Calculated properties

According to r2SCAN+rVV10 with HSE06 band edges, a cubic VH2(111)/cubic GaAs(111)B stack (remark: this method failed a lab check: a barrier's change between two metals on one substrate) has a Schottky barrier height for electrons of 1.10 eV and a Schottky barrier height for holes of 0.21 eV.

According to r2SCAN+rVV10 with HSE06 band edges, B3 BeTe(110) on cubic GaP(110) (remark: this method missed its lab check) has a CBM of the film relative to the substrate of 0.51 eV.